First-principles data

formula  system  method  remark  result
amorphous Ga-Zn-O with Ga:Zn = 5:1  O atom (bonded to 3 Ga; 3.65 Å from the defect) at interstitial H (charge -1; as H on metal; nearest metals Ga at 1.6 Å, Zn at 1.9 Å, Ga at 3.0 Å, Ga at 3.2 Å and Ga at 3.2 Å)  LAK on r2SCAN geometries  such values missed their lab check; a learned potential made the glass; usually not the lowest form at this charge  ¹⁷O NMR quadrupolar coupling parameter C_Q 5.50 MHz
amorphous Ga-Zn-O with Ga:Zn = 1:1  O atom (bonded to 1 Ga and 3 Zn; 2.84 Å from the defect) at interstitial H (charge -1; as a hydroxyl; nearest metals Zn at 2.4 Å, Zn at 2.5 Å, Ga at 2.6 Å, Ga at 2.7 Å and Zn at 2.7 Å)  HSE06 on r2SCAN geometries  such values missed their lab check; a learned potential made the glass; metals trap two of the electrons; includes a lasting rearrangement of the glass  ¹⁷O NMR quadrupolar coupling parameter C_Q -2.56 MHz
amorphous indium gallium zinc oxide with an atomic ratio of In:Ga:Zn = 5:1:6  O atom (bonded to 3 In; 2.58 Å from the defect) at interstitial H (charge +1; as a hydroxyl; nearest metals Zn at 2.4 Å, Ga at 2.5 Å, In at 2.7 Å, In at 2.7 Å and In at 3.0 Å)  LAK on r2SCAN geometries  such values missed their lab check; a learned potential made the glass; includes a lasting rearrangement of the glass  ¹⁷O NMR quadrupolar coupling parameter C_Q 3.87 MHz
amorphous In-Ga-Zn oxide (In:Ga:Zn = 2:1:1)  O atom (bonded to 2 In and 1 Zn; to 3 In and 1 Zn without the defect; 2.10 Å from the defect) at interstitial H (charge -1; as a hydroxyl; nearest metals Zn at 2.6 Å, In at 2.7 Å, In at 3.0 Å, In at 3.1 Å and In at 3.1 Å)  r²SCAN  such values missed their lab check; a learned potential made the glass; metals trap two of the electrons, and in HSE06 such forms are almost never as stable as charge +1; includes a lasting rearrangement of the glass  ¹⁷O NMR quadrupolar coupling parameter C_Q 2.96 MHz; quadrupolar asymmetry parameter η_Q 0.59